Simulation summary

compound, space group, system, functional, remark, result
YPt5Al2, I4/mmm, -, MACE-MPA-0 (machine-learned potential), -, lowest optical phonon at the zone centre (negative if imaginary) 64.04 cm⁻¹
La3PtTe2, I4/mmm, "(100) surface, 4.5 Å film", HSE06, -, theoretical band gap 0.00 eV
Y₂GeCl₂, R-3m, "neutral H interstitial defect, 35-atom simulation cell, with respect to the elemental phases", N12, doubtful: it includes the strain energy of another functional's geometry, formation energy 0.32 eV
(10-10)-oriented AuCoS₂ surface, R-3m, film thickness 9.6 Å, WC, doubtful: it includes the strain energy of another functional's geometry, surface energy 1.37 J/m²
V2Mo, I4/mmm, "(110) surface, 6.4 Å film", HSE06, doubtful: it includes the strain energy of another functional's geometry, surface energy 2.91 J/m²
Ge₃Si₂C, I-4m2, "neutral vacancy on the Si sublattice, calculated in a cell of 54 atoms", HSE06, -, density of states within about 0.4 eV of the Fermi level 0.067 states/eV per atom
W₃As₅Br, C2/m, dopants close together, r2SCAN+rVV10, doubtful: it includes the strain energy of another functional's geometry, interaction energy of the pair (negative for attraction) -1.541 eV
(11-20)-oriented CaZnGe surface, P6₃/mmc, film thickness 6.4 Å, r2SCAN+rVV10, doubtful, density of states within about 0.2 eV of the Fermi level 0.495 states/eV per atom
(100)-oriented Pb₄SnSe₂Te₃ surface, I4mm, film thickness 8.9 Å, r2SCAN, -, surface energy 0.23 J/m²
(010)-oriented Y₆ZnSe₅ surface, C2/m, film thickness 6.1 Å, HSE06, -, theoretical band gap 0.00 eV
Ge₁₃Si, R3, "Sn-for-Ge substitution (site 5 of 5), on 1 of 52 sublattice sites", MACE-MPA-0 (machine-learned potential), -, substitution energy 0.28 eV
Sn₂MnTe₄, C2/m, -, MACE-MPA-0 (machine-learned potential), -, volume 30.9 Å³ per atom
Li3VF6, C2/c, -, WC, -, largest spin moment on one atom 1.478 μB
V2AlC, R3m, "(11-20) surface, 5.8 Å film", r2SCAN+D3(BJ)-ATM, -, work function 4.17 eV
MnGa₂S₂Se₂, P1, "Sn-for-Ga substitution (site 2 of 2), on 1 of 10 sublattice sites", PBE0, doubtful, theoretical widest gap near the Fermi level 1.436 eV
(101)-oriented V₈Sn surface, I4/mmm, film thickness 5.8 Å, LDA, -, density of states within about 0.2 eV of the Fermi level 1.427 states/eV per atom
Cr3Si-type Mo₃Si, -, "Pb-for-Mo substitution, on 1 of 24 sublattice sites", r2SCAN, "doubtful: the average over energy may be far from the value at the Fermi level itself, and can even change the other way", density of states within about 0.4 eV of the Fermi level 0.511 states/eV per atom
Ta₂Nb₂W₇Mo, P3m1, "neutral vacancy on the Nb sublattice (14-fold site), calculated in a cell of 36 atoms", AM05, -, density of states within about 0.4 eV of the Fermi level 0.572 states/eV per atom
InAl₅As₄Sb₂, P3m1, -, HSE06, -, theoretical gap between filled and empty levels 0.249 eV
Cu₂CdSiO₄, Pmn2₁, -, SevenNet-0 (machine-learned potential), -, shear modulus (Hill average) 23.80 GPa; Young's modulus (Hill average) 65.98 GPa; highest zone-centre vibration of the computed cell 858.1 cm⁻¹; Poisson's ratio (Hill average) 0.386; longitudinal speed of sound in a polycrystal 4.816 km/s; transverse speed of sound in a polycrystal 2.075 km/s
CePd₂Al₃In₅, Cm, -, PBEsol, -, net magnetic moment 0.09 μB per atom
(101)-oriented Ti₃IrCo₂ surface, P4/mmm, film thickness 8.4 Å, r2SCAN, -, net magnetic moment 0.33 μB per atom
(001)-oriented CrAl₂ surface, I4₁/amd, film thickness 11.5 Å, r2SCAN, -, surface energy 1.47 J/m²
Mg₄HfSnO₈, F-43m, "neutral Li interstitial defect, calculated in a cell of 28 atoms", r2SCAN, doubtful, net spin moment of the cell 0.111 μB; largest spin moment on one atom 0.018 μB
Cd2ZnTe3, P1, "neutral Cu interstitial, 36-atom cell, from the pure elements", HSE06, doubtful: it includes the strain energy of another functional's geometry, formation energy 2.01 eV
Cr₅Te₆Se₂, C2/m, -, r2SCAN, -, lattice constant a 12.36 Å; lattice constant b 7.805 Å; lattice constant c 8.994 Å
(110)-oriented Ti₃MoGa₂ surface, P4/mmm, film thickness 4.5 Å, r2SCAN+SOC, -, surface energy 2.00 J/m²
MgCd₂Cl₆, -, "neutral vacancy on the Cl sublattice (next to 3 Cd) in a sheet, 27-atom simulation cell, with respect to the elemental phases", MACE-MPA-0 (machine-learned potential), -, formation energy 2.79 eV
L12 TiIr₃, Pm-3m, "In-for-Ir substitution, on 1 of 24 sublattice sites", r2SCAN+rVV10, doubtful: it includes the strain energy of another functional's geometry, substitution energy 0.74 eV
W₃Mo₄, I4/mmm, "neutral vacancy on the W sublattice (next to 4 Mo and 4 W), 35-atom supercell, W-rich conditions", r2SCAN, -, formation energy 3.39 eV
(100)-oriented tetragonal Sr₂FeMoO₆ surface, I4/m, film thickness 5.5 Å, HSE06, doubtful: it includes the strain energy of another functional's geometry, surface energy 0.78 J/m²
CaZr5N6, -, "(010) film, about 15 Å thick ({110} on the underlying cubic axes), with As for the outermost N", MS-B86bl, -, work function 4.32 eV